According to r2SCAN, WSiO5 in C2/c has a theoretical band gap of 2.89 eV.

At the r2SCAN level, Pt4Ge in I4/m shows a V/N of 15.5 Å3/atom.

According to r²SCAN+rVV10, La4As3H3 in I-43d has a V/N of 20.0 Å3/atom.

According to r2SCAN, ordered Ti3In0.5Ga0.5 in Pm-3 has a net magnetic moment μ of 0.00 Bohr magnetons per atom.

At the r²SCANh level, Bi3Ge5PoO15(BO3) in P1 shows a theoretical smallest valence-to-conduction band separation at the same k-point of 4.54 eV and a density ρ of 6.08 g/cm3.

According to the study of a defect (r²SCAN+rVV10, against HSE06's band edges), Cs on Ba's site in Ba2MgH6 in R-3m has a dopant defect formation energy with EF at the centre of the gap of 1.41 eV.

At the r2SCAN level, the (310) surface plane of BaReO3 in Pm-3m shows an ionization potential (IP) of 3.39 eV.

According to r2SCAN, a neutral N vacancy in MnHfN in P21/m (N-rich) has a ΔEf of 3.75 eV.